r2SCAN0 predicts that BaSrHfTiO6 (space group No. 8) (remark: doubtful: it includes the strain energy of another functional's geometry) has an energy of mixing from BaSrTi2O6 and BaSrHf2O6 in the Imm2 structure of 2.755 meV/atom.